Calculations on the (11-20) surface of SrCaCu2P2 (space group P-3m1) (4.0 Å film) with r²SCAN+rVV10 yield a theoretical band gap of 1.01 eV. Calculations on the (11-20) surface of Nb2CN (space group P63/mmc) (6.2 Å film) with HSE06 yield a theoretical band gap of 0.00 eV.